Calculated properties

At the DFT-HSE06 level, a (100)-oriented orthorhombic Ge₉C surface (#44) (3.8-Å-thick slab) shows an electron affinity (EA) of 4.10 eV.
At the MACE-MPA-0 (machine-learned potential) level, Sb substituting for Te (site 3 of 5) in a sheet of In2Ga4Te5Se (1 in 15) shows an energy of substitution of 0.79 eV.
At the DFT-HSE06 level, Ir substituting for Bi in paraguanajuatite (Bi2Se3) (1 in 14) (remark: doubtful: it includes the strain energy of another functional's geometry) shows an energy of substitution of 0.66 eV.
At the HSEsol level, the (10-10) surface of MgYAl4 (P-3m1) (9.5 Å film) shows a DOS within ~0.2 eV of EF of 0.445 states/eV per atom.
According to DFT-HSE06, the (100) surface of Fe4Co3Pd (I4/mmm) (7.7 Å film) has a work function Φ of 4.58 eV.
At the DFT-HSE06 level, a (001)-oriented tetragonal RuGeSi surface (#129) (21.5-Å-thick slab) shows a computed VBM–CBM gap of 0.00 eV.
At the DFT-PBEsol level, a neutral missing silicon atom (VSi) (site 1 of 3) in hexagonal SiGe (#186) (Ge-rich limit, 36-atom supercell) (remark: doubtful) shows a formation enthalpy of 2.02 eV.
According to r²SCAN+D3(BJ), triclinic Mo₄S₂Se₃Te₃ (#1) has a cell parameter a of 3.351 Å, a b lattice parameter of 5.772 Å and a cell parameter along the c axis of 13.87 Å.
According to DFT-r2SCAN, In6Ga2PtO8 (Fm-3m) has a K0 of 144 GPa.
At the DFT-r2SCAN level, a (001)-oriented monoclinic Ti₂W₂C₃ surface (#12) (15.4-Å-thick slab) shows a DOS within ~0.2 eV of EF of 0.405 states/eV per atom.
According to DFT-PBEsol, the (101̄0) face of hexagonal beryllium nitride (Be₃N₂) (#194) (7.4-Å-thick slab) has an electron affinity (EA) of 2.26 eV.
At the r²SCAN+rVV10 level, a (101̄1)-oriented trigonal Cr₂InCl₆ surface (#162) (12.7-Å-thick slab) (remark: doubtful: it includes the strain energy of another functional's geometry) shows a specific surface energy of 0.14 J/m2.
According to DFT-r2SCAN, a (010)-oriented orthorhombic Ag₃InSn₂ surface (#63) (12.8-Å-thick slab) (remark: doubtful) has a DOS within ~0.2 eV of EF of 0.322 states/eV per atom.
According to DFT-PBEsol, the (110) surface of Sr2Ca (I4/mmm) (11.6 Å film) has a DOS within ~0.2 eV of EF of 1.248 states/eV per atom.
According to DFT-PBEsol, the (100) surface of AuAsTe (C2/m) (11.5 Å film) (remark: doubtful) has a work function Φ of 4.50 eV.
At the DFT-r2SCAN level, Ni substituting for Pt in Ir2Pt (Cmcm) (1 in 12) shows a cell parameter a of 3.854 Å, a b lattice parameter of 11.64 Å, a cell parameter along the c axis of 3.864 Å, an average of the 12 shortest interatomic distances from the doping site of 2.705 Å and a relative change in mean atomic volume of -0.780 %.